Crystal	Symmetry	Case	Functional	Result
ScAl2BC3	#194	-	HSE06	theoretical bandgap 1.7 eV
LaPdGe2	Cmcm	-	r2SCAN	formation energy from the elements -0.9 eV per atom
KSiHS	P21/m	(001) surface	r2SCAN+rVV10	ionization potential (IP) 3.9 eV
Li3TcO5	#12	-	r2SCAN+rVV10	ρ_calc 3.37 g/cm³; ΔE vs. competing phases 34 meV atom⁻¹; cohesive energy of the solid 4.77 eV per atom